Co$_2$In (No. 194); DFT-r2SCAN; density 8.951 g/cm³; mean distance to the nearest neighbour 2.552 Å; lattice constant a 4.371 Å; lattice constant c 5.218 Å; mean distance from the Co site to its first shell of neighbours 2.766 Å
YIrAl (No. 189); DFT-PBEsol; density 9.123 g/cm³; mean distance to the nearest neighbour 2.721 Å; lattice constant a 6.937 Å; lattice constant c 4.037 Å; mean distance from the Y site to its 15 nearest neighbours 3.206 Å
ZrNbPt12Sb2 (I4/mmm); DFT-r2SCAN; density 17.57 g/cm³; mean distance to the nearest neighbour 2.801 Å; lattice constant a 8.098 Å; lattice constant c 7.981 Å; mean distance from the Pt site to its 12 nearest neighbours 2.850 Å
BiGa3N4 (Pmm2); DFT-r2SCAN; density 7.361 g/cm³; mean distance to the nearest neighbour 2.003 Å; lattice constant a 3.288 Å; lattice constant b 6.946 Å; lattice constant c 4.683 Å; mean distance from the Bi site to its 4 nearest neighbours 2.345 Å